Computed values

At the r2SCAN level, C on N's site next to a vacancy of Al in wurtzite AlN (space group P63mc) (in its lowest form at each charge) (remark: not checked against measurements) shows a lowest eigenvalue of the elastic dipole tensor in charge state -2, with the Fermi level at the VBM (positive for lattice expansion) of -13.4 eV, a median eigenvalue of P_ij for q = -2 and E_F = E_v (positive = lattice expansion) of 20.9 eV and a largest principal value of the elastic dipole tensor in charge state -2 with the Fermi level at the VBM (positive for lattice expansion) of 20.9 eV. According to RPBE, a defect pair of a single vacancy and a substitutional Pd atom (Va_Rh–Pd_Rh) in fcc Rh (at the energy minimum of the migration path) (remark: a rival form or path lies close; the same calculation in PBEsol missed its lab check) has a minimum principal component of the elastic dipole tensor (positive = expansive) of -5.5 eV, a P_2, elastic dipole tensor eigenvalue with P_1 ≤ P_2 ≤ P_3 (positive for expansion) of -5.3 eV and a largest principal value of the elastic dipole tensor (positive for lattice expansion) of -4.9 eV. According to r2SCAN, interstitial O in HfZrO4 (space group Pc) (an ordered alloy, in its lowest form at each charge) (remark: not checked against measurements) has a lowest eigenvalue of the elastic dipole tensor in charge state -2, with the Fermi level at the VBM (positive for lattice expansion) of 1.1 eV, a median eigenvalue of P_ij for q = -2 and E_F = E_v (positive = lattice expansion) of 7.4 eV and a largest principal value of the elastic dipole tensor in charge state -2 with the Fermi level at the VBM (positive for lattice expansion) of 19.4 eV. According to HSE06, P on C's site next to a vacancy of C in 4H-SiC (space group P63mc) (in its lowest form at each charge) (remark: not checked against measurements) has a lowest eigenvalue of the elastic dipole tensor in charge state +2, with the Fermi level at the VBM (positive for lattice expansion) of 6.8 eV, a median eigenvalue of P_ij for q = +2 and E_F = E_v (positive = lattice expansion) of 11.8 eV and a largest principal value of the elastic dipole tensor in charge state +2 with the Fermi level at the VBM (positive for lattice expansion) of 24.3 eV. According to r2SCAN, a defect pair of an O interstitial and P replacing Si (Oᵢ–P_Si) in β-Si₃N₄ (energetically preferred configuration in each charge state) (remark: the supercell may bias an open shell's anisotropy; not checked against measurements) has a minimum principal component of the elastic dipole tensor for q = 0 (positive = expansive) of -9.9 eV, a P_2 (q = 0), elastic dipole tensor eigenvalue with P_1 ≤ P_2 ≤ P_3 (positive for expansion) of 7.5 eV and a largest principal value of the elastic dipole tensor in charge state 0 (positive for lattice expansion) of 11.6 eV. According to RPBE, a substitutional vanadium atom in hcp Ru (remark: the same calculation in PBEsol missed its lab check) has a minimum principal component of the elastic dipole tensor (positive = expansive) of -0.9 eV, a P_2, elastic dipole tensor eigenvalue with P_1 ≤ P_2 ≤ P_3 (positive for expansion) of -0.9 eV and a largest principal value of the elastic dipole tensor (positive for lattice expansion) of -0.2 eV. At the DD-r²SCAN level, a defect pair of an O interstitial and a substitutional Al atom (Oᵢ–Al_Si) in Si-I (energetically preferred configuration in each charge state) shows a lowest eigenvalue of the elastic dipole tensor in charge state -1, with the Fermi level at the VBM (positive for lattice expansion) of 5.7 eV, a median eigenvalue of P_ij for q = -1 and E_F = E_v (positive = lattice expansion) of 5.9 eV and a largest principal value of the elastic dipole tensor in charge state -1 with the Fermi level at the VBM (positive for lattice expansion) of 18.2 eV. According to PBEsol, interstitial H in α-quartz GeO2 (space group P3121) (in the lowest form on its migration path) (remark: a rival form or path lies close; not checked against measurements) has a lowest eigenvalue of the elastic dipole tensor in charge state +1, with the Fermi level at the VBM (positive for lattice expansion) of -2.6 eV, a median eigenvalue of P_ij for q = +1 and E_F = E_v (positive = lattice expansion) of 0.7 eV and a largest principal value of the elastic dipole tensor in charge state +1 with the Fermi level at the VBM (positive for lattice expansion) of 2.0 eV. At the DD-r²SCAN level, a defect pair of an O interstitial and B replacing Ge (Oᵢ–B_Ge) in zinc-blende SiGe (ordered alloy, lowest-energy configuration for each charge state) (remark: not checked against measurements) shows a lowest eigenvalue of the elastic dipole tensor in charge state -1, with the Fermi level at the VBM (positive for lattice expansion) of -8.0 eV, a median eigenvalue of P_ij for q = -1 and E_F = E_v (positive = lattice expansion) of -8.0 eV and a largest principal value of the elastic dipole tensor in charge state -1 with the Fermi level at the VBM (positive for lattice expansion) of 8.5 eV. According to DD-r²SCAN, a vacancy of O next to a vacancy of O in cubic Sc2O3 (space group Ia-3) (in its lowest form at each charge) (remark: not checked against measurements) has a minimum principal component of the elastic dipole tensor for q = 0 (positive = expansive) of -1.2 eV, a P_2 (q = 0), elastic dipole tensor eigenvalue with P_1 ≤ P_2 ≤ P_3 (positive for expansion) of -0.4 eV and a largest principal value of the elastic dipole tensor in charge state 0 (positive for lattice expansion) of 1.6 eV. According to HSE06, a B interstitial (Bᵢ) in CuAu-I ordered GaInAs₂ (space group P4̄m2) (ordered alloy, at the energy minimum of the migration path) (remark: not checked against measurements) has a lowest eigenvalue of the elastic dipole tensor in charge state +1, with the Fermi level at the VBM (positive for lattice expansion) of -0.3 eV, a median eigenvalue of P_ij for q = +1 and E_F = E_v (positive = lattice expansion) of 6.7 eV and a largest principal value of the elastic dipole tensor in charge state +1 with the Fermi level at the VBM (positive for lattice expansion) of 16.2 eV. At the DD-r²SCAN level, Li replacing Ga (Li_Ga) in β-Ga₂O₃ (energetically preferred configuration in each charge state) (remark: the supercell may bias an open shell's anisotropy; not checked against measurements) shows a lowest eigenvalue of the elastic dipole tensor in charge state -1, with the Fermi level at the VBM (positive for lattice expansion) of 1.3 eV, a median eigenvalue of P_ij for q = -1 and E_F = E_v (positive = lattice expansion) of 1.7 eV and a largest principal value of the elastic dipole tensor in charge state -1 with the Fermi level at the VBM (positive for lattice expansion) of 2.3 eV. According to PBEsol, Mg replacing Ti (Mg_Ti) in C54-TiSi₂ (remark: not checked against measurements) has a minimum principal component of the elastic dipole tensor (positive = expansive) of 2.6 eV, a P_2, elastic dipole tensor eigenvalue with P_1 ≤ P_2 ≤ P_3 (positive for expansion) of 4.5 eV and a largest principal value of the elastic dipole tensor (positive for lattice expansion) of 9.1 eV. At the HSE06 level, a Mo interstitial (Moᵢ) in ferroelectric orthorhombic HfO₂ (at the energy minimum of the migration path) (remark: a rival form or path lies close; not checked against measurements) shows a lowest eigenvalue of the elastic dipole tensor in charge state +2, with the Fermi level at the VBM (positive for lattice expansion) of 14.1 eV, a median eigenvalue of P_ij for q = +2 and E_F = E_v (positive = lattice expansion) of 22.0 eV and a largest principal value of the elastic dipole tensor in charge state +2 with the Fermi level at the VBM (positive for lattice expansion) of 26.4 eV. At the HSE06 level, a Ru interstitial (Ruᵢ) in alpha-Al₂O₃ (space group R3̄c) (at the energy minimum of the migration path) (remark: a rival form or path lies close; the supercell may bias an open shell's anisotropy; not checked against measurements) shows a lowest eigenvalue of the elastic dipole tensor in charge state +1, with the Fermi level at the VBM (positive for lattice expansion) of 19.0 eV, a median eigenvalue of P_ij for q = +1 and E_F = E_v (positive = lattice expansion) of 21.2 eV and a largest principal value of the elastic dipole tensor in charge state +1 with the Fermi level at the VBM (positive for lattice expansion) of 36.5 eV. At the PBEsol level, a N interstitial (Nᵢ) in cubic BAs (space group F4̄3m) (at the energy minimum of the migration path) (remark: a rival form or path lies close; not checked against measurements) shows a lowest eigenvalue of the elastic dipole tensor in charge state -1, with the Fermi level at the VBM (positive for lattice expansion) of 0.2 eV, a median eigenvalue of P_ij for q = -1 and E_F = E_v (positive = lattice expansion) of 3.0 eV and a largest principal value of the elastic dipole tensor in charge state -1 with the Fermi level at the VBM (positive for lattice expansion) of 26.3 eV. At the r2SCAN level, a defect pair of a H interstitial and a vacant N site (Hᵢ–Va_N) in zinc-blende BN (energetically preferred configuration in each charge state) (remark: not checked against measurements) shows a minimum principal component of the elastic dipole tensor for q = 0 (positive = expansive) of -6.4 eV, a P_2 (q = 0), elastic dipole tensor eigenvalue with P_1 ≤ P_2 ≤ P_3 (positive for expansion) of -6.4 eV and a largest principal value of the elastic dipole tensor in charge state 0 (positive for lattice expansion) of 24.2 eV. At the DD-r²SCAN level, Ag on Ga's site in InGaZnO4 (space group P2/m) (with its cations ordered, in its lowest form at each charge) (remark: the supercell may bias an open shell's anisotropy; not checked against measurements) shows a lowest eigenvalue of the elastic dipole tensor in charge state +1, with the Fermi level at the VBM (positive for lattice expansion) of 7.5 eV, a median eigenvalue of P_ij for q = +1 and E_F = E_v (positive = lattice expansion) of 11.9 eV and a largest principal value of the elastic dipole tensor in charge state +1 with the Fermi level at the VBM (positive for lattice expansion) of 13.1 eV. According to DD-r²SCAN, Ag on Sn's site in rutile SnO2 (space group P42/mnm) (in its lowest form at each charge) (remark: the supercell may bias an open shell's anisotropy; not checked against measurements) has a minimum principal component of the elastic dipole tensor for q = 0 (positive = expansive) of -5.0 eV, a P_2 (q = 0), elastic dipole tensor eigenvalue with P_1 ≤ P_2 ≤ P_3 (positive for expansion) of -2.2 eV and a largest principal value of the elastic dipole tensor in charge state 0 (positive for lattice expansion) of 3.9 eV. According to HSE06, a vacant O site (Va_O) in bixbyite In₂O₃ (energetically preferred configuration in each charge state) (remark: the supercell may bias an open shell's anisotropy; not checked against measurements) has a lowest eigenvalue of the elastic dipole tensor in charge state +1, with the Fermi level at the VBM (positive for lattice expansion) of 2.2 eV, a median eigenvalue of P_ij for q = +1 and E_F = E_v (positive = lattice expansion) of 3.8 eV and a largest principal value of the elastic dipole tensor in charge state +1 with the Fermi level at the VBM (positive for lattice expansion) of 5.5 eV. According to PBEsol, an Ag interstitial (Agᵢ) in monoclinic ZrO₂ (at the energy minimum of the migration path) (remark: a rival form or path lies close; not checked against measurements) has a lowest eigenvalue of the elastic dipole tensor in charge state +1, with the Fermi level at the VBM (positive for lattice expansion) of 6.7 eV, a median eigenvalue of P_ij for q = +1 and E_F = E_v (positive = lattice expansion) of 12.9 eV and a largest principal value of the elastic dipole tensor in charge state +1 with the Fermi level at the VBM (positive for lattice expansion) of 16.9 eV. At the HSE06 level, interstitial O in MgO (space group Fm-3m) (in its lowest form at each charge) (remark: the supercell may bias an open shell's anisotropy; not checked against measurements) shows a lowest eigenvalue of the elastic dipole tensor in charge state +1, with the Fermi level at the VBM (positive for lattice expansion) of 10.7 eV, a median eigenvalue of P_ij for q = +1 and E_F = E_v (positive = lattice expansion) of 13.7 eV and a largest principal value of the elastic dipole tensor in charge state +1 with the Fermi level at the VBM (positive for lattice expansion) of 17.7 eV. According to r2SCAN, Zn on Al's site in θ-CuAl2 (space group I4/mcm) (remark: not checked against measurements) has a minimum principal component of the elastic dipole tensor (positive = expansive) of -2.0 eV, a P_2, elastic dipole tensor eigenvalue with P_1 ≤ P_2 ≤ P_3 (positive for expansion) of -0.3 eV and a largest principal value of the elastic dipole tensor (positive for lattice expansion) of 0.5 eV. According to DD-r²SCAN, a defect pair of a H interstitial and Al replacing Y (Hᵢ–Al_Y) in C-type Y₂O₃ (energetically preferred configuration in each charge state) (remark: the pair may not be bound; not checked against measurements) has a lowest eigenvalue of the elastic dipole tensor in charge state -1, with the Fermi level at the VBM (positive for lattice expansion) of -15.4 eV, a median eigenvalue of P_ij for q = -1 and E_F = E_v (positive = lattice expansion) of -11.2 eV and a largest principal value of the elastic dipole tensor in charge state -1 with the Fermi level at the VBM (positive for lattice expansion) of -8.7 eV.